crystal; space group; case; method; remark; result
Hg4MgSeTe4; I-4; uniaxial strain ε = +0.75% along [110]; MACE-MPA-0 (machine-learned potential); -; "strain energy 0.187 meV atom⁻¹; σ (uniaxial, tension positive) 0.227 GPa"
Fe5Co2Ni3; P2/m; -1% uniaxial strain along [010]; MEAM (force field); -; "strain energy 0.784 meV atom⁻¹; σ (uniaxial, tension positive) -2.242 GPa"
SrPb3; Pm-3m; -3% (001) biaxial strain, out-of-plane dimension fixed; SevenNet-0 (machine-learned potential); -; "strain energy 15.01 meV atom⁻¹; mean in-plane stress σ_∥ (positive = tensile) -2.755 GPa"
orthorhombic tridymite (SiO2); C2221; +1.12% shear strain between [001] and [010]; DFT (PBE); -; "strain energy 0.229 meV atom⁻¹; σ_shear 0.410 GPa"
AuCu3Sn4; P2/m; biaxially strained by +0.5% in the (001) plane; DFT (PBEsol); doubtful; strain energy 0.257 meV atom⁻¹
Si; Ia-3; +2% biaxial strain in the (001) plane; RPBE; -; "strain energy 8.632 meV atom⁻¹; mean in-plane stress σ_∥ (positive = tensile) 3.546 GPa"
RuIr2NbO8; Cmm2; uniaxial strain ε = -1.6% along [001]; MACE-MPA-0 (machine-learned potential); -; "strain energy 1.536 meV atom⁻¹; σ (uniaxial, tension positive) -2.575 GPa"
Cd2HgS2Se; P3m1; biaxially strained by +0.8% in the (0001) plane; PET-OMAD-S (machine-learned potential); -; "strain energy 0.881 meV atom⁻¹; mean in-plane stress σ_∥ (positive = tensile) 0.695 GPa"
YGaAl2O6; R32; +3% biaxial strain in the (0001) plane, other dimensions held; DFT (PBE); -; "strain energy 24.92 meV atom⁻¹; mean in-plane stress σ_∥ (positive = tensile) 12.08 GPa"
CoNiO2; R-3m; biaxially strained by +2.4% in the (11-20) plane; rigid-ion Morse (force field); -; "strain energy 11.39 meV atom⁻¹; mean in-plane stress σ_∥ (positive = tensile) 7.851 GPa"
BaPd2PAs; P4mm; strained +4.5% in shear between [001] and [100]; PET-OMat-S (machine-learned potential); -; "strain energy 3.183 meV atom⁻¹; σ_shear 1.051 GPa"
SnGe; R-3m; -4.5% biaxial strain in the (11-20) plane, other dimensions held; GFN1-xTB (tight binding); -; "strain energy 43.65 meV atom⁻¹; mean in-plane stress σ_∥ (positive = tensile) -5.669 GPa"
Si4GeSn3; Cm; uniaxial strain ε = -1% along [100]; DFT (r2SCAN); -; "strain energy 0.981 meV atom⁻¹; σ (uniaxial, tension positive) -1.172 GPa"
Mo6PbS8; R-3; -3% biaxial strain in the (0001) plane; SevenNet-0 (machine-learned potential); -; "strain energy 10.09 meV atom⁻¹; mean in-plane stress σ_∥ (positive = tensile) -2.853 GPa"
FeCo2NiB2; Cm; +1% biaxial strain in the (001) plane; PET-OMat-S (machine-learned potential); -; "strain energy 2.216 meV atom⁻¹; mean in-plane stress σ_∥ (positive = tensile) 3.996 GPa"
Ba2ZrTiO6; Pmm2; biaxially strained by +2% in the (001) plane; rigid-ion Morse (force field); doubtful; "strain energy 11.15 meV atom⁻¹; mean in-plane stress σ_∥ (positive = tensile) 6.156 GPa"
CoGa3; P4_2/mnm; uniaxial strain ε = -1% along [100]; SevenNet-l3i5 (machine-learned potential); -; "strain energy 0.414 meV atom⁻¹; σ (uniaxial, tension positive) -0.818 GPa"
Sc2PCl2I; -; sheet, -1.5% biaxial strain in its plane; DFT (PBEsol); -; "strain energy 3.362 meV atom⁻¹; average in-plane stress σ_2D (+ tensile, − compressive) -1.296 N/m"
SnGe4S3Te2; R3m; uniaxial strain ε = -4.5% along [1-100]; rev-vdW-DF2; -; "strain energy 10.13 meV atom⁻¹; σ (uniaxial, tension positive) -2.921 GPa"
Zr2GeSiS2; P-4m2; +1.6% (001) biaxial strain, out-of-plane dimension fixed; LAK; -; "strain energy 8.308 meV atom⁻¹; mean in-plane stress σ_∥ (positive = tensile) 4.590 GPa"
InGaAlN3; P3m1; +1.5% biaxial strain in the (0001) plane, other dimensions held; DFT (PBE); -; "strain energy 6.056 meV atom⁻¹; mean in-plane stress σ_∥ (positive = tensile) 5.346 GPa"
HgZnS2; Cm; uniaxial strain ε = -3% along [010]; MACE-MPA-0+D3(BJ) (machine-learned potential); -; "strain energy 3.655 meV atom⁻¹; σ (uniaxial, tension positive) -1.755 GPa"
In4Ga2P3As3; Cm; biaxially strained by -0.5% in the (001) plane; DFT (PBEsol); -; "strain energy 0.642 meV atom⁻¹; mean in-plane stress σ_∥ (positive = tensile) -0.690 GPa"
GeSi3C3Sn; Pmm2; [100] axis strained by +3%, remaining dimensions unchanged; PET-MAD-S 1.6 (machine-learned potential); -; "strain energy 11.31 meV atom⁻¹; σ (uniaxial, tension positive) 8.482 GPa"